Calculated properties

α-cristobalite SiO2(101) with a single-silanol density of 4.9 nm⁻², band of the symmetric C-H stretch of CH3 bonded to C (4 modes per cell) at the reacting site after the step O-SiMe3* + [AlMe2(OiPr)]2 → O-Al2Me3(OiPr)2* + SiMe4 (earlier: SiMe3(NMe2) binds at O-H and loses NMe2 as HNMe2), slab model with a cell area of 1.6 nm²
functional: rev-vdW-DF2
remark: such values missed their lab check in r2SCAN+rVV10; the product may have lower forms
harmonic band position averaged over modes with intensities as weights: 2940 cm⁻¹